Simulation summary

According to transition-state theory on rev-vdW-DF2//r2SCAN+rVV10 (no better than guessing on published processes), the initial uptake of RuO4 after the inhibitor butyl(dimethylamino)dimethylsilane (100 Pa; a full layer wherever it stays) on bare Ru(0001) versus methylated amorphous SiO2 (a model of SiOCH), with 2.8 Si-CH3 and 1.4 OH per nm² (precursor at 10 Pa) (remark: this method missed its lab check on sticking probabilities; first steps on ideal surfaces, not a film's selectivity; one patch of a glass that a learned potential made; the slab may have a lower form; this approach missed its lab check on selectivity; uptake on Ru(0001) may be too high; uptake on SiOCH may be too low) has an orders of magnitude by which uptake on Ru(0001) is faster than on SiOCH at 150 °C of 9.9 and an orders of magnitude by which uptake on Ru(0001) is faster than on SiOCH at 250 °C of 8.9.